First-principles data

Calculations on the reaction Si-CH3 + H2O → Si-OH + CH4 of one molecule with one Si-CH3 bond in methylated silica glass (SiCOH) with three Si atoms for every two methyl groups (simulation cell Si27C18O45H54) (scission of a representative 1.83 Å bond, with 3 O and 1 C around the attacked silicon and 3 H and 1 Si around the leaving carbon, whose other bonds lie 108°, 111° and 113° from it) with r²SCAN on r²SCAN+rVV10 geometries (remark: not checked against measurements; the glass is a bond-switching model) yield a pre-reactive complex energy relative to the separated reactants (free molecule and empty glass) of -0.30 eV.
Calculations on the gas-phase dissociative ionization e⁻ + RuOCl2 → RuCl2⁺ + O + 2 e⁻ with PBE0-D3(BJ)//ωB97X-D3(BJ) (remark: not checked against measurements; a ground state's spin is unsure) yield a 0 K thermochemical limit for the reaction of 13.70 eV.
Calculations on Mo_3/InP(110) (clean surface) (lowest-energy structure found, surface reactions included) with DFT-PBEsol (remark: the same calculation in r2SCAN+rVV10 missed its lab check; may include a change of the surface itself; an atom lies within the surface; it reacts with the surface, and a lower structure may well be missing) yield an energy gain per atom on clustering of isolated adatoms (positive if clustering is favorable) of 1.40 eV, an energy per atom above the bulk-metal reference of 1.31 eV and a binding energy per atom relative to free atoms (positive = bound) of 5.81 eV.
With r²SCAN+rVV10//rev-vdW-DF2, we obtain for the reaction CCN* → CN* + C* on Al/Sc-terminated Al3Sc(111) (remark: the same calculation in rev-vdW-DF2 missed its lab check) an activation energy from the adsorbed reactant of 1.62 eV.
With ωB97M-V//ωB97X-D3(BJ), we obtain for the homogeneous gas-phase silylation step Al(CH3)3 + SiH4 → Al(SiH3)(CH3)2 + CH4 (remark: not checked against measurements) a Δ‡H at 298 K (singlet PES, referenced to separated reactants) of 135.3 kJ/mol.
Calculations on the reaction H2O2* → 2 OH* on Cu(111) with optB88-vdW//rev-vdW-DF2 (remark: the same calculation in rev-vdW-DF2 missed its lab check) yield an activation energy from the adsorbed reactant of 0.07 eV and an E_TS − E(gas-phase reactant) of -0.34 eV.
Calculations on wurtzite GaN co-doped with Zn (8.33% of cation sites) and Si (8.33% of cation sites) (zero external stress, single Ga40Zn4Si4N48 SQS cell, concerted ferroelectric switching via layered hexagonal geometry) with DFT-r2SCAN (remark: not checked against measurements) yield a polarization switching barrier of 468.3 meV per formula unit, a reaction energy of polarization switching, E_final − E_initial, without dopant rearrangement of 0.7 meV per formula unit and a half of the polarisation reversal 2P_s along the c-axis of 135.0 μC/cm².
Calculations on an F atom (bonded to Ge of the surface; one of 2 alike) of reacted F2 (split into 2 × F (on Ge)) on clean Ge(100)-p(2×2) surface with asymmetric dimers (surface coverage 0.78 nm⁻²) with PBEsol ΔSCF on r²SCAN+rVV10 geometries (remark: not checked against measurements; other products may be lower) yield a F 1s core-level shift with respect to F bound to another F in gaseous F2 of -8.11 eV.
With harmonic transition-state theory on r²SCAN+rVV10//rev-vdW-DF2, we obtain for the reaction SiHCl3* → SiHCl2* + Cl* on Mo(110) (remark: the same calculation in rev-vdW-DF2 missed its lab check on barriers; the path may rise further; it probably has a faster way to split; only an estimate, as no saddle converged; further bonds break past the saddle) a base-10 logarithm of the forward reaction rate constant in s⁻¹ at 200 °C of 10.4, a base-10 logarithm of the forward reaction rate constant in s⁻¹ at 300 °C of 10.8, a base-10 logarithm of the forward reaction rate constant in s⁻¹ at 400 °C of 11.0, a log10(k_rev/s⁻¹) at 300 °C, per site at unit coverages of -15.3 and a log10 of the reaction probability per incident gas molecule at 300 °C of -0.1.
Calculations on the fcc Al Σ13(431)/[-111] STGB with DFT-r2SCAN yield a min. Al-Al interatomic distance, d_min of 2.59 Å.
Calculations on a free-standing (0001) film of 4 cation layers cut from hexagonal (P-3m1) La2O3 (hkl for a 3.9 × 3.9 × 6.1 Å cell, adsorbate-free, in-plane cell optimized, areas quoted as cleaved) with HSE06 on r²SCAN+rVV10 geometries (remark: not checked against measurements; the k-mesh can miss a band edge) yield an E_vac − E_CBM(bulk) averaged over both faces of 1.04 eV.
With a collision-limit estimate on PBE0-D3(BJ), we obtain for the gas-phase reaction PH2(hmds) → PH2 + hmds (hmds: bis(trimethylsilyl)amido) (remark: not checked against measurements) a log10 of an upper bound on the high-pressure rate constant in s⁻¹ at 200 °C of -16.0, a log10 of an upper bound on the high-pressure rate constant in s⁻¹ at 300 °C of -9.8 and a log10 of an upper bound on the high-pressure rate constant in s⁻¹ at 400 °C of -5.5.
With rev-vdW-DF2, we obtain for the loss of SiCl3 from adsorbed cyclo[C(CH2CH3)(SiCl3)CHCHCHCH] to give EtCp(ads) and SiCl3(ads) on CsCl-type RuSi(110) with a terminating layer of Ru and Si (remark: a much lower path may exist) a TS C···Si distance (bond cleavage) of 2.48 Å, a magnitude of the imaginary frequency at the transition state in the rigid-slab approximation of 127 cm⁻¹, a net QTAIM charge on the adsorbate in the transition state of -0.59 e and an E_ZPE(TS) − E_ZPE(IS) of -0.11 eV.
Calculations on gaseous SeS2 (name: selenium disulfide) with ωB97M-V//ωB97X-D3(BJ) (remark: spin-contaminated) yield a cation relaxation energy (E_rearranged − E_neutral geometry) of -1.03 eV and a negative-ion energy change on relaxing from the neutral's geometry of -0.11 eV.
With r²SCAN-D4//ωB97X-D3(BJ), we obtain for gaseous Mo(O)H2 (name: dihydridooxomolybdenum) (remark: the singlet is spin-contaminated, so the true gap is probably about twice this) a ΔE(triplet → singlet) excluding zero-point energy of 0.23 eV.
With PBEsol ΔSCF on r²SCAN+rVV10 geometries, we obtain for a surface Ti atom (bonded to 5 N, and to N of the adsorbate; 0.1 Å below the adsorbate-free surface's top heavy atom) beside intact adsorbed SiMe3(NMe2) on clean TiN(100) surface (surface coverage 0.86 nm⁻²) (remark: its lab check passed, but had no case like this) a ΔE_B(Ti 2p3/2) relative to the substrate line of 0.14 eV.